DFT results

DFT-r2SCAN run on RbYP4O12 [P21/c] finished: formation energy = -2.7 eV per atom
DFT-r2SCAN run on TaV4W3 [Pmmm] finished: formation energy = 0.0 eV per atom
r2SCAN+rVV10 run on Rb3YPu2S6 [C2/m] finished: formation energy = -2.0 eV per atom
DFT-r2SCAN run on Y2FeGa6 [Fm-3m] finished: formation energy = -0.5 eV per atom
DFT-r2SCAN run on BaCuPaS4 [P2_1/m] finished: formation energy = -1.7 eV per atom
DFT-r2SCAN run on YCu2F8 [I422] finished: formation energy = -2.6 eV per atom
r2SCAN+rVV10 run on C12H22N2O2S2 [P-1] finished: formation energy = -0.2 eV per atom
r2SCAN+rVV10 run on NiIn2Se4 [P1] finished: formation energy = -0.5 eV per atom
DFT-r2SCAN run on Hf2ZrGeO8 [I-42m] finished: formation energy = -3.3 eV per atom
r2SCAN+rVV10 run on CaGa2Br4 [C2/m] finished: formation energy = -1.2 eV per atom
DFT-r2SCAN run on Y3CSb [P4/mbm] finished: formation energy = -0.8 eV per atom
r2SCAN+U run on NaMgCo2F8 [Cmmm] finished: formation energy = -2.8 eV per atom